Calculated properties

- MgCdSnF6 (P312): r²SCAN number of 2p electrons per fluorine atom in filled states 5.7, DOS-weighted average of E − E_VBM over occupied F 2p states -3.90 eV
- CsRb₂Sb₂Br₉ (P3̄m1): r2SCAN+rVV10 number of 5p electrons per antimony atom in filled states 2.2, number of 4p electrons per bromine atom in filled states 5.5, DOS-weighted average of E − E_VBM over occupied Br 4p states -2.50 eV
- LaPO (Cmcm): r²SCAN number of 5d electrons per lanthanum atom in filled states 1.3, La 5d-band center vs. EF (occupied states) -3.72 eV, number of 4f electrons per lanthanum atom in filled states 0.2, La 4f-band center vs. EF (occupied states) -2.78 eV, number of 3p electrons per phosphorus atom in filled states 3.4, P 3p-band center vs. EF (occupied states) -3.11 eV
- BaMg₅Si₃ (Cmcm): r²SCAN number of 5p electrons per barium atom in filled states 6.0, Ba 5p-band center vs. EF (occupied states) -14.19 eV, number of 3p electrons per silicon atom in filled states 4.4, Si 3p-band center vs. EF (occupied states) -2.30 eV
- Ce₂BiN (P4/nmm): r2SCAN+rVV10 number of 5d electrons per cerium atom in filled states 1.7, Ce 5d-band center vs. EF (occupied states) -2.80 eV, number of 4f electrons per cerium atom in filled states 1.2, Ce 4f-band center vs. EF (occupied states) -0.43 eV, number of 6s electrons per bismuth atom in filled states 1.6, Bi 6s-band center vs. EF (occupied states) -10.66 eV
- Hf₃CrAl₃Ge₂ (P6̄2m): r²SCAN number of 5d electrons per hafnium atom in filled states 3.1, Hf 5d-band center vs. EF (occupied states) -2.84 eV, number of 3d electrons per chromium atom in filled states 5.3, Cr 3d-band center vs. EF (occupied states) -1.97 eV, number of 3p electrons per aluminum atom in filled states 2.2, Al 3p-band center vs. EF (occupied states) -4.18 eV
- Cs₃La₂AcS₆ (C2/m): r2SCAN+rVV10 number of 5f electrons per actinium atom in filled states 0.5, DOS-weighted average of E − E_VBM over occupied Ac 5f states -1.93 eV, number of 3p electrons per sulfur atom in filled states 4.9, DOS-weighted average of E − E_VBM over occupied S 3p states -0.84 eV
- HfZr₂Pd₂Cu₂As₄ (Pm): r²SCAN number of 5d electrons per hafnium atom in filled states 3.0, Hf 5d-band center vs. EF (occupied states) -3.24 eV, number of 4d electrons per zirconium atom in filled states 3.1, Zr 4d-band center vs. EF (occupied states) -2.96 eV, number of 4d electrons per palladium atom in filled states 9.2, Pd 4d-band center vs. EF (occupied states) -3.75 eV
- Sc₅Ni₄Ge₆ (Immm): r²SCAN number of 3d electrons per scandium atom in filled states 1.9, Sc 3d-band center vs. EF (occupied states) -2.20 eV, number of 3d electrons per nickel atom in filled states 8.9, Ni 3d-band center vs. EF (occupied states) -2.15 eV, number of 4s electrons per germanium atom in filled states 1.4, Ge 4s-band center vs. EF (occupied states) -9.33 eV
- CH₇N₅O₃ (P1̄): r2SCAN+rVV10 number of 2p electrons per nitrogen atom in filled states 3.5, DOS-weighted average of E − E_VBM over occupied N 2p states -5.13 eV
- CaMg₃Au₂ (Pmc2₁): r²SCAN number of 5d electrons per gold atom in filled states 9.8, Au 5d-band center vs. EF (occupied states) -5.08 eV
- Bi₃Te₂Cl₁₀ (P1̄): r2SCAN+rVV10 number of 6s electrons per bismuth atom in filled states 2.0, DOS-weighted average of E − E_VBM over occupied Bi 6s states -9.64 eV, number of 6p electrons per bismuth atom in filled states 1.8, number of 5s electrons per tellurium atom in filled states 1.9, DOS-weighted average of E − E_VBM over occupied Te 5s states -10.48 eV, number of 5p electrons per tellurium atom in filled states 3.7
- NbPt₆Sn (P4/mmm): r²SCAN number of 5p electrons per tin atom in filled states 2.6, Sn 5p-band center vs. EF (occupied states) -5.35 eV
- Sr₂PtZn (P2₁/m): r²SCAN number of 5d electrons per platinum atom in filled states 9.5, Pt 5d-band center vs. EF (occupied states) -3.00 eV, number of 3d electrons per zinc atom in filled states 10, Zn 3d-band center vs. EF (occupied states) -7.48 eV
- C15H11NOS2 (P-1): r2SCAN+rVV10 number of 2p electrons per nitrogen atom in filled states 3.5, DOS-weighted average of E − E_VBM over occupied N 2p states -3.86 eV, number of 3p electrons per sulfur atom in filled states 3.8, DOS-weighted average of E − E_VBM over occupied S 3p states -3.10 eV
- Y₃Ag₄Zn₄ (Immm): r²SCAN number of 4d electrons per yttrium atom in filled states 2.4, Y 4d-band center vs. EF (occupied states) -1.97 eV, number of 4d electrons per silver atom in filled states 9.8, Ag 4d-band center vs. EF (occupied states) -5.14 eV, number of 3d electrons per zinc atom in filled states 10, Zn 3d-band center vs. EF (occupied states) -7.37 eV
- Sr₂Ir₃AuSb₄ (P4̄m2): r²SCAN number of 5p electrons per antimony atom in filled states 3.6, Sb 5p-band center vs. EF (occupied states) -3.96 eV
- BaYSn₂ (P4/mmm): r²SCAN number of 5p electrons per barium atom in filled states 6.0, Ba 5p-band center vs. EF (occupied states) -14.43 eV, number of 4d electrons per yttrium atom in filled states 2.1, Y 4d-band center vs. EF (occupied states) -2.28 eV, number of 5s electrons per tin atom in filled states 1.5, Sn 5s-band center vs. EF (occupied states) -7.23 eV
- lithium manganese phosphate (Pnma): r2SCAN+U number of 3d electrons per manganese atom in filled states 5.2, DOS-weighted average of E − E_VBM over occupied Mn 3d states -2.06 eV, number of 3p electrons per phosphorus atom in filled states 1.1, DOS-weighted average of E − E_VBM over occupied P 3p states -6.33 eV, number of 2p electrons per oxygen atom in filled states 5.1, DOS-weighted average of E − E_VBM over occupied O 2p states -4.09 eV
- SrIrIn₂ (Cmcm): r²SCAN number of 5d electrons per iridium atom in filled states 8.4, Ir 5d-band center vs. EF (occupied states) -2.09 eV, number of 5s electrons per indium atom in filled states 1.3, In 5s-band center vs. EF (occupied states) -5.65 eV, number of 5p electrons per indium atom in filled states 2.2, In 5p-band center vs. EF (occupied states) -2.73 eV
- SrIrIn₃ (Pnma): r²SCAN number of 5d electrons per iridium atom in filled states 8.2, Ir 5d-band center vs. EF (occupied states) -2.33 eV, number of 5s electrons per indium atom in filled states 1.2, In 5s-band center vs. EF (occupied states) -5.55 eV, number of 5p electrons per indium atom in filled states 2.2, In 5p-band center vs. EF (occupied states) -2.83 eV
- ScNi₃P₂ (C2/m): r²SCAN number of 3d electrons per scandium atom in filled states 2.0, Sc 3d-band center vs. EF (occupied states) -2.91 eV, number of 3d electrons per nickel atom in filled states 8.9, Ni 3d-band center vs. EF (occupied states) -2.58 eV, number of 3p electrons per phosphorus atom in filled states 3.9, P 3p-band center vs. EF (occupied states) -5.27 eV
- CsFeTiSe₃ (P2₁/m): r2SCAN+rVV10 number of 4p electrons per selenium atom in filled states 4.8, Se 4p-band center vs. EF (occupied states) -3.51 eV
- LiMgCl₃ (C2/m): r²SCAN number of 3p electrons per chlorine atom in filled states 5.8, DOS-weighted average of E − E_VBM over occupied Cl 3p states -1.36 eV
- RbNaNpF₆ (P3̄1c): r2SCAN+U number of 2p electrons per fluorine atom in filled states 5.6, DOS-weighted average of E − E_VBM over occupied F 2p states -3.56 eV
- BaSrRhAs (Amm2): r2SCAN+rVV10 number of 4p electrons per arsenic atom in filled states 4.5, As 4p-band center vs. EF (occupied states) -2.88 eV
- Sc₂NiPt (P4/mmm): r²SCAN number of 3d electrons per scandium atom in filled states 1.9, Sc 3d-band center vs. EF (occupied states) -2.59 eV, number of 3d electrons per nickel atom in filled states 8.9, Ni 3d-band center vs. EF (occupied states) -2.07 eV, number of 5d electrons per platinum atom in filled states 9.0, Pt 5d-band center vs. EF (occupied states) -3.87 eV
- ordered Cd₀.₅Zn₀.₅Se (I4̄2d): r2SCAN+rVV10 number of 4d electrons per cadmium atom in filled states 10, DOS-weighted average of E − E_VBM over occupied Cd 4d states -7.96 eV, number of 3d electrons per zinc atom in filled states 10, DOS-weighted average of E − E_VBM over occupied Zn 3d states -6.32 eV, number of 4p electrons per selenium atom in filled states 5.2, DOS-weighted average of E − E_VBM over occupied Se 4p states -2.27 eV
- Cs₂SiP₂ (Ibam): r2SCAN+rVV10 number of 5p electrons per cesium atom in filled states 5.9, DOS-weighted average of E − E_VBM over occupied Cs 5p states -9.60 eV, number of 3p electrons per silicon atom in filled states 2.5, number of 3p electrons per phosphorus atom in filled states 4.2, DOS-weighted average of E − E_VBM over occupied P 3p states -2.23 eV
- gallium tantalate (C2/m): r²SCAN number of 4s electrons per gallium atom in filled states 0.5, DOS-weighted average of E − E_VBM over occupied Ga 4s states -5.62 eV, number of 4p electrons per gallium atom in filled states 0.7, DOS-weighted average of E − E_VBM over occupied Ga 4p states -3.53 eV, number of 5d electrons per tantalum atom in filled states 2.3, DOS-weighted average of E − E_VBM over occupied Ta 5d states -3.62 eV
- NaBi(CO₃)₂ (Pmc2₁): r²SCAN number of 6s electrons per bismuth atom in filled states 1.9, DOS-weighted average of E − E_VBM over occupied Bi 6s states -8.31 eV, number of 6p electrons per bismuth atom in filled states 1.2, DOS-weighted average of E − E_VBM over occupied Bi 6p states -4.14 eV, number of 2p electrons per carbon atom in filled states 1.4, DOS-weighted average of E − E_VBM over occupied C 2p states -5.81 eV
- Sc₃ZnGa₃Ge₂ (P6̄2m): r²SCAN number of 3d electrons per scandium atom in filled states 2.0, Sc 3d-band center vs. EF (occupied states) -2.21 eV, number of 3d electrons per zinc atom in filled states 9.9, Zn 3d-band center vs. EF (occupied states) -8.31 eV, number of 4s electrons per gallium atom in filled states 1.2, Ga 4s-band center vs. EF (occupied states) -7.02 eV